First-principles data

Q: What does r²SCAN give for rhombohedral CaTi(BO₃)₂ (R-3, No. 148)?
A: The compression modulus is 132 GPa.

Task: estimate the r²SCAN result for In5Se (C2/m).
Answer: compression modulus 33 GPa

Task: estimate the r²SCAN result for Ca2Ni6P5 (I4/mmm).
Answer: compression modulus 138 GPa

Q: What does r2SCAN+rVV10 give for Y4Bi2SbAs (P2/m)?
A: The compression modulus is 67 GPa.

Q: What does r²SCAN give for CrPd6Au5 (P2/m)?
A: The compression modulus is 166 GPa.

Task: estimate the r²SCAN result for ScHf2NbN4 (P2/m).
Answer: compression modulus 268 GPa

Q: What does r²SCAN give for HfZrMnCu (F-43m)?
A: The compression modulus is 152 GPa.

Q: What does r²SCAN give for rhombohedral K₇SrY₂B₁₅O₃₀ (R32, No. 155)?
A: The compression modulus is 46 GPa.